First-principles data

| crystal | case | functional | remark | molecular adsorption energy (negative if bound) [eV] |
|---|---|---|---|---|
| bare Mo(110) | MoOCl4 adsorbed on a full inhibitor layer of butylphosphonic acid (bound by BuPO3H2 → PC4H10O3* + ½ H2; 5.9 per nm²), less one molecule per cell,, 1.54 nm² cell | optB88-vdW//r2SCAN+rVV10 | not checked against measurements; the adsorbed precursor is ionized, so this holds only at about one per cell; the reference layer relaxed to a lower form | -2.47 |